Simulation summary

According to PET-OMat-S (machine-learned potential), Li8GeO6 in P63cm (-1% uniaxial strain along [1-100]) has an energy relative to the unstrained cell of 0.361 meV/atom and a uniaxial stress, positive in tension of -1.224 GPa.